Calculated properties

Compound	Space group	Theory	Result
RhYP	P-62m	WC	N(E) within ~0.2 eV of EF 0.713 states/eV per atom
Mg2Ir3Zn3	Amm2	PBEsol	electrical resistivity at 300 K 20.4 uOhm cm
thallium hexafluoroarsenate	R-3	r2SCANh	computed band gap Eg 6.20 eV
AlGa3N2As2	Cm	r2SCAN	⟨dNN⟩ (As site, 4-fold coordination) 2.368 Å